First-principles data

1. ZnLa in Pmma, #51: r2SCAN meta-GGA plasma frequency ωp 4.06 eV, RMS Fermi velocity 4.00 ×10⁵ m/s, product of resistivity and mean free path 13.8 ×10⁻¹⁶ Ω m², minimum plasma frequency 3.56 eV, largest principal plasma frequency 4.38 eV, figure of merit ρλ along the optimal transport axis 12.0 ×10⁻¹⁶ Ω m²
2. CoMg4Y in Pmma, #51: r2SCAN meta-GGA elastic constant C11 72.1 GPa, elastic constant C12 46.8 GPa, elastic constant C13 25.6 GPa, elastic constant C22 64.8 GPa, elastic constant C23 34.4 GPa, elastic constant C33 94.7 GPa
3. Sn2ZnBaS6 in C2/c, #15: HSE06 hybrid DFT calculated E_gap 2.3 eV
4. SnCdNa2 in P63/mmc, #194: r2SCAN meta-GGA elastic constant C11 74.6 GPa, elastic constant C12 20.3 GPa, elastic constant C13 6.8 GPa, elastic constant C33 41.2 GPa, elastic constant C44 14.4 GPa
5. Co2TaB2 in I4/mmm, #139: r2SCAN meta-GGA C_abs/V of a small sphere in water (400–700 nm) 16 μm²/μm³, C_abs/V of a small sphere in water (700–1350 nm) 4.4 μm²/μm³
6. MnV in Pm-3m, #221: r2SCAN meta-GGA elastic constant C11 198 GPa, elastic constant C12 35.3 GPa, elastic constant C44 83.6 GPa
7. MnTa in Pm-3m, #221: r2SCAN meta-GGA plasma frequency ωp 4.57 eV, RMS Fermi velocity 7.28 ×10⁵ m/s, product of resistivity and mean free path 17.1 ×10⁻¹⁶ Ω m²
8. LiY2AgTe4 in P2/m: r2SCAN+rVV10 occupation n_4d per Ag atom 9.9, occupied Ag 4d band center relative to the valence band maximum -3.61 eV, occupation n_4d per Y atom 1.8, occupation n_5s per Te atom 1.7, occupied Te 5s band center relative to the valence band maximum -10.68 eV, occupation n_5p per Te atom 4.8